First-principles data

Sr2BaPBi [P4/mmm, tetragonal]
functional: PET-MAD-S 1.6 (machine-learned potential)
G_VRH: 21.87 GPa
E_VRH: 52.51 GPa
elastic stiffness c11: 76.91 GPa
elastic stiffness c12: 8.52 GPa
elastic stiffness c13: 4.23 GPa
elastic stiffness c33: 75.45 GPa